Q: What does HISS give for Sc on Ga's site next to a vacancy of Ga in wurtzite GaN in P63mc (net spin 2 μB at charge -1 and 1 μB at charge -2) (remark: from an extrapolated curve; such barriers missed their lab check, and real ones can be far lower)?
A: The classical barrier to electron trapping by the defect in charge state -1, from configuration-coordinate curves is 0.40 eV and the ΔEb for hole capture, q = -2 (classical, from potential energy curves along the configuration coordinate) is 0.96 eV.

Task: estimate the scalar-relativistic LDA result for the Ta + Au system (two neutral atoms in free space) (lowest electronic state found, spin-unrestricted) (remark: unlike r2SCAN's).
Answer: number of excess majority-spin electrons at a distance of 0.6 Å 0.00, number of excess majority-spin electrons at a distance of 1.6 Å 2, number of excess majority-spin electrons at a distance of 1.8 Å 2 and number of excess majority-spin electrons at a distance of 2 Å 2

Task: estimate the PBE0-D3(BJ)/SMD//B3LYP-D4 result for the aqueous cleavage of the Si-F bond of Si(OSiH3)3-F (a cluster model of fluorinated SiO2) by acid hydrolysis with H3O⁺ (3 further explicit waters, etchant at 1 mol/L, an alternative to the lowest path found, associative path) (remark: this method missed its lab check; probably too high, as the hydronium must stay beside the bond).
Answer: free energy of activation ΔG_act (25 °C, max. rise from reactants or any prior minimum) 111.3 kJ/mol

Q: What does LAK on r²SCAN geometries give for a Ga atom (neighbours O at 1.78, 1.85, 1.86 and 1.88 Å; nearest metal Ga at 3.05 Å; 2.3 Å from the defect) at an O vacancy holding two H (charge +1; as unbonded H and H on metal; the missing O was bonded to 3 Ga; nearest metals Ga at 1.7 Å, Ga at 2.1 Å, Ga at 2.5 Å, Ga at 3.0 Å and Ga at 3.4 Å) in amorphous Ga-Zn mixed oxide with a molar Ga-to-Zn ratio of 5:1 (remark: a learned potential made the glass; this form is never the stable one in HSE06)?
A: The s-orbital spin population in the atom's PAW sphere is -0.006 electrons, the α minus β p-electron population in the atom's PAW sphere is -0.007 electrons and the d-orbital spin population in the atom's PAW sphere is 0.006 electrons.

Q: What does r2SCAN give for ruthenium aluminide in Pm-3m (under a constant hydrostatic pressure of 4 GPa, in tension along [111], other stresses relaxed, stress and strain counted from the hydrostatic state) (remark: run without spin, though a magnetic state lies lower at the highest stress; past the first instability in r2SCAN)?
A: The ΔV/V0 at 15% tensile strain is 6.7 %, the ΔV/V0 at 17.5% tensile strain is 7.6 %, the ΔV/V0 at 20% tensile strain is 8.4 %, the ΔV/V0 at 22.5% tensile strain is 9.1 %, the ΔV/V0 at 25% tensile strain is 10.0 % and the ΔV/V0 at 27.5% tensile strain is 10.9 %.

Q: What does transition-state theory on rev-vdW-DF2//r²SCAN+rVV10 (no better than guessing on published processes) give for the initial uptake of bis(cyclopentadienyl)ruthenium after the inhibitor 3-hexyne (100 Pa; a full layer wherever it stays) on uncovered TiN(100) compared with amorphous SiO2 having an OH density of 4.1 nm⁻² (precursor at 10 Pa) (remark: this method missed its lab check on sticking probabilities; first steps on ideal surfaces, not a film's selectivity; one patch of a glass that a learned potential made; the slab has a lower form; this approach missed its lab check on selectivity; uptake on TiN(100) is rough)?
A: The lg of the uptake rate on TiN(100) relative to that on SiO2, at 350 °C is -10.7.

Q: What does ωB97X-D3(BJ) give for gaseous WF5Cl (name: chloropentafluorotungsten)?
A: The distance between the central W atom and a coordinating F atom is 1.836 Å, the distance between W and Cl is 2.257 Å, the minimum bond angle θ(Cl–W–F) is 91 °, the largest ∠Cl–W–F is 180 °, the minimum bond angle θ(F–W–F) is 89 ° and the widest angle at tungsten between two W–F bonds is 178 °.

Q: What does r²SCAN+rVV10 give for the reaction Ru(tmm)(CO)3 → Ru(tmm)(CO)2* + CO (Ru(tmm)(CO)3 = tricarbonyl(trimethylenemethane)ruthenium) at a full inhibitor layer of ethanol (bound by EtOH + OH* → C2H5O* + H2O; 5.9 per nm²), less one molecule per cell, on amorphous HfO2 with 6.7×10¹⁴ OH/cm² (1.19 nm² cell) (remark: one patch of a glass that a learned potential made)?
A: The reacting Ru···O separation at the transition state is 2.92 Å and the reacting Ru···C separation at the transition state is 2.67 Å.